Within CCSD(T) with measured sublimation enthalpies and rev-vdW-DF2's formation energy of the solid, the reaction Sc(MeCp)3(g) + Si2Cl6(g) → ScSi(s) + 1/2 MeCpH(g) + 5/2 cyclo[C(CH2)CHCHCHCH](g) + SiCl4(g) + 2 HCl(g) (MeCpH: 1-methylcyclopentadiene) is found to have a reaction enthalpy at 298 K of 6.11 eV.
the reaction NiCp2(g) + 1/3 (CH3)2NNH2(g) → Ni(s) + 2 CpH(g) + 2/3 HCN(g) was studied in ωB97M(2) with measured sublimation enthalpies (remark: the same calculation in ωB97M-V missed its lab check), where its reaction enthalpy at 298 K equals 0.85 eV.